At the B3LYP-D4/C-PCM with no outer waters level, the aqueous [Fe(CN)5(H2O)]³⁻ ion (octahedral, singlet, ligand bound by 5 C; ligand, in any protonation state: cyanide) (remark: a species may have a lower form) shows a minimum bond distance r(Fe–C_lig) of 1.900 Å, a longest bond length from Fe to the ligand's C of 1.952 Å and a Fe–Ow bond distance of 2.175 Å.
According to B3LYP-D4/C-PCM with no outer waters, the [Fe(CN)4(H2O)2]⁻ anion in water (octahedral, doublet, ligand bound by 4 C; ligand, in any protonation state: cyanide) has a minimum bond distance r(Fe–C_lig) of 1.914 Å, a longest bond length from Fe to the ligand's C of 1.968 Å, a shortest bond distance between iron and an aqua ligand of 2.024 Å and a Fe–H2O bond length (max) of 2.029 Å.